Computed values

When KAuO₂ (potassium aurate(III)) in Cmcm is calculated with PBE+rVV10L, the computed lowest direct band-gap energy E_dir is 1.982 eV.